Si(111) with one H on each top Si atom, etch step (*Si)SiHF2 + HF(g) → *SiH + SiHF3(g) (HF breaking the last Si-Si back bond), 1.15 nm^2 surface supercell by HSE06-D3(BJ)//r²SCAN+rVV10 (remark: not checked against measurements) -> initial-state adsorption energy E_ads (negative values indicate binding) -0.25 eV, ΔE (separated reactants → separated products) -1.17 eV, reaction energy with products still adsorbed, relative to the separated reactants -1.36 eV, desorption energy (E_des) of the gas-phase product 0.19 eV